{"formula": "orthorhombic SnZn2SiN4", "sg": "Pmn21", "case": "nitrogen monovacancy (VN), Wyckoff 2a, (x, y, z) = (0, 0.68, 0.33), μi fixed by the compound's decomposition products", "xc": "r2SCAN with HSE06 band edges", "ΔEf(q = +2) with the Fermi energy at the VBM [eV]": 0.25, "ΔEf(q = +1) with the Fermi energy at the VBM [eV]": 0.45, "ΔEf(q = 0) with the Fermi energy at the VBM [eV]": 2.98}
{"formula": "orthorhombic ZnCdS2", "sg": "Pna21", "case": "lithium substitutional on zinc (LiZn), under the most favorable growth conditions for the defect", "xc": "r2SCAN with HSE06 band edges", "remark": "further charges may be stable", "ΔEf(q = +2) with the Fermi energy at the VBM [eV]": 1.42, "ΔEf(q = +1) with the Fermi energy at the VBM [eV]": 1.39, "ΔEf(q = 0) with the Fermi energy at the VBM [eV]": 1.12, "ΔEf(q = -1) with the Fermi energy at the VBM [eV]": 1.52}
{"formula": "AgCu2PS4", "sg": "I-42m", "case": "N on S's site, in the growth that favours it most", "xc": "r2SCAN with HSE06 band edges", "remark": "further charges may be stable", "ΔEf(q = +1) with the Fermi energy at the VBM [eV]": 2.92, "ΔEf(q = -1) with the Fermi energy at the VBM [eV]": 2.86}
{"formula": "rhombohedral SnPbTe2", "sg": "R-3m", "case": "tellurium monovacancy (VTe), under the most favorable growth conditions for the defect", "xc": "r2SCAN+rVV10 with HSE06 band edges", "remark": "further charges may be stable", "ΔEf(q = +2) with the Fermi energy at the VBM [eV]": 1.02, "ΔEf(q = +1) with the Fermi energy at the VBM [eV]": 1.51, "ΔEf(q = 0) with the Fermi energy at the VBM [eV]": 1.82}